reaction RuOF4(g) + 3 HCOOH(g) → Ru(s) + 3 CO2(g) + H2O(g) + 4 HF(g) by r²SCAN+rVV10//rev-vdW-DF2 (remark: this method missed its lab check, putting depositions too far uphill) → electronic reaction energy -4.66 eV, reaction free energy with each gas at 1 bar (200 °C) -7.22 eV, reaction free energy with each gas at 1 bar (300 °C) -7.72 eV, reaction free energy with each gas at 1 bar (400 °C) -8.23 eV
reaction Mo(PhEt)2(g) → Mo(s) + 2 cyclo[C(CHCH2)CHCHCHCHCH](g) + 2 H2(g), PhEt: ethylbenzene by r²SCAN+rVV10//rev-vdW-DF2 (remark: this method missed its lab check, putting depositions too far uphill) → electronic reaction energy 1.77 eV, reaction free energy with each gas at 1 bar (200 °C) -0.93 eV, reaction free energy with each gas at 1 bar (300 °C) -1.41 eV, reaction free energy with each gas at 1 bar (400 °C) -1.88 eV
the reaction RhF6(g) + 3/2 N2H4(g) → Rh(s) + 3/2 N2(g) + 6 HF(g) by RPBE//rev-vdW-DF2 (remark: this method missed its lab check, putting depositions too far uphill) → electronic reaction energy -7.96 eV, reaction free energy with each gas at 1 bar (200 °C) -11.66 eV, reaction free energy with each gas at 1 bar (300 °C) -12.36 eV, reaction free energy with each gas at 1 bar (400 °C) -13.06 eV
reaction Ir(MeCp)(cod)(g) + 14 NH3(g) → Ir(s) + 14 HCN(g) + 47/2 H2(g), cod: 1,5-cyclooctadiene by rev-vdW-DF2 (remark: this method missed its lab check, putting depositions too far uphill) → electronic reaction energy 30.16 eV, reaction free energy with each gas at 1 bar (200 °C) 10.06 eV, reaction free energy with each gas at 1 bar (300 °C) 7.01 eV, reaction free energy with each gas at 1 bar (400 °C) 3.89 eV